r2SCAN gives a Zn atom (with a share of the trapped electrons; neighbours O at 1.96, 2.09 and 2.34 Å; nearest metal Zn at 2.49 Å; 2.47 Å from the defect) at interstitial H (charge -1; as a hydroxyl; nearest metals Ga at 2.4 Å, Zn at 2.5 Å, Zn at 2.5 Å, Zn at 2.9 Å and Ga at 3.1 Å) in InGaZnO₄ in a low-density amorphous state at 5.53 g/cm³ (remark: such values missed their lab check; a learned potential made the glass; it may ionize in a larger cell; metals trap two of the electrons, and in HSE06 such forms are almost never as stable as charge +1; includes a lasting rearrangement of the glass; the sign means little, as η is near 1) a quadrupole coupling C_Q of ⁶⁷Zn of 30.6 MHz and a field-gradient asymmetry η of 0.96.